## YAu2Ga2 in I4/mmm, no. 139, Zn substitutional on Ga (Zn_Ga), 1-in-10 replacement
r2SCAN+D3(BJ)+SOC results
density of states within about 0.4 eV of the Fermi level: 0.440 states/eV per atom

## Sc4MoAl3 in I4/mmm, no. 139, Ti substitutional on Sc (Ti_Sc), 25% Ti doping
WC results
density of states within about 0.4 eV of the Fermi level: 0.520 states/eV per atom

## Ca3Sn in P63/mmc, neutral Sn interstitial, 24-atom cell
GGA-PBEsol results
density of states within about 0.4 eV of the Fermi level: 0.437 states/eV per atom

## W2Rh3Zn in P4/mmm
SOGGA results
density of states within about 0.4 eV of the Fermi level: 0.572 states/eV per atom

## copper aluminate spinel, Sc substitutional on Cu (Sc_Cu), 1-in-4 replacement
r²SCAN results
density of states within about 0.4 eV of the Fermi level: 0.232 states/eV per atom
spin polarisation near the Fermi level: -96.30 %
net spin moment of the cell: 2 μB
largest spin moment on one atom: 0.533 μB

## Ag5In2Sn in Pmmm, no. 47
LDA results
remark: doubtful: the k-mesh, or the interpolation on it, may be too coarse
density of states within about 0.4 eV of the Fermi level: 0.332 states/eV per atom

## TaPt2 in I4/mmm, no. 139, Co substitutional on Pt (Co_Pt), 1-in-18 replacement
r²SCAN results
density of states within about 0.4 eV of the Fermi level: 0.348 states/eV per atom

## Hf2S3 in R-3, no. 148, neutral H interstitial (H_i), 30-atom supercell
mBEEF results
density of states within about 0.4 eV of the Fermi level: 0.337 states/eV per atom

## trilayer nickelate La438, vanadium substitutional on Ni (site 1 of 2), 1-in-6 replacement
GGA-PBEsol results
density of states within about 0.4 eV of the Fermi level: 0.277 states/eV per atom
spin polarisation near the Fermi level: 16.59 %
net spin moment of the cell: 3.709 μB

## W3GaAl3Ge2 in C2, neutral Al vacancy (next to 3 Ga, 2 Ge and 5 W), 27-atom cell
r²SCAN results
density of states within about 0.4 eV of the Fermi level: 0.277 states/eV per atom

## HfZrMoZn in P4mm, no. 99, neutral vacancy on the Zn sublattice (V_Zn), 32-atom supercell
r2SCAN+SOC results
density of states within about 0.4 eV of the Fermi level: 0.824 states/eV per atom

## IrCo in I4_1/amd, no. 141, neutral Ir antisite on the Co site (Ir_Co), 36-atom supercell
BEEF-vdW results
density of states within about 0.4 eV of the Fermi level: 1.240 states/eV per atom
spin polarisation near the Fermi level: -14.39 %
net spin moment of the cell: 16.26 μB
largest spin moment on one atom: 1.163 μB